Calculated properties

LiCrBO₃ (space group P-1) by HSE06 => theoretical band gap 3.68 eV
C₁₄H₂₀N₂O₄ (space group C2/c) by HSE06 => theoretical band gap 4.33 eV
Ba₂(CN₂)BrCl (space group Cm) by HSE06 => theoretical band gap 5.14 eV
Na₂USiO₆ (space group I4₁/acd) by HSE06 => theoretical band gap 4.06 eV
SrZnSn (space group P63/mmc) by HSE06 => theoretical band gap 0.00 eV
C₁₄H₂₄Br₃CoN₄ (space group P-1) by HSE06 => theoretical band gap 2.45 eV
Sr-Au-In-Ga compound SrAuInGa₂ (space group Imm2) by r2SCAN => theoretical band gap 0.00 eV
niobium platinum selenide NbPt₂Se₃ (space group P2₁/m) by HSE06 => theoretical band gap 0.00 eV
nickel tin germanide NiSnGe (space group F-43m) by HSE06 => theoretical band gap 0.00 eV
terbium silver telluride TbAgTe₂ (space group P-42₁m) by HSE06 (remark: 4f levels left out) => theoretical band gap 1.43 eV
calcium silver fluoride CaAg₄F₇ (space group P-1) by HSE06 => theoretical band gap 0.00 eV
calcium phosphide Ca₂P (space group I4/mmm) by HSE06 => theoretical band gap 0.29 eV
rubidium plutonium niobium oxide Rb₃PuNb₂O₈ (space group P-3m1) by HSE06 => theoretical band gap 3.12 eV
Sb3PoO9 (space group Cmcm) by HSE06 => theoretical band gap 1.71 eV
MnSn₂TeO₈ (space group Cmmm) by HSE06 => theoretical band gap 0.00 eV
barium palladium iodide Ba₃PdI₂ (space group Immm) by r2SCAN+rVV10 => theoretical band gap 0.00 eV
cesium calcium indium chloride CsCaInCl₆ (space group P312) by HSE06 => theoretical band gap 5.36 eV
C₅H₉N₃ (space group P2₁/c) by HSE06 => theoretical band gap 6.05 eV
NaUO₂(AsO₄) (space group P-1) by HSE06 => theoretical band gap 4.38 eV
calcium copper aluminum sulfide CaCu₂AlS₄ (space group I-42m) by HSE06 => theoretical band gap 0.00 eV
Cs2MnTe3 (space group Cmcm) by HSE06 => theoretical band gap 0.00 eV
Cs2NaNiBr6 (space group P-3m1) by HSE06 => theoretical band gap 0.00 eV
Ag2MnF6 (space group P-3) by HSE06 => theoretical band gap 2.90 eV
francium neptunium sulfide FrNpS₂ (space group P6₃/mmc) by HSE06 => theoretical band gap 1.44 eV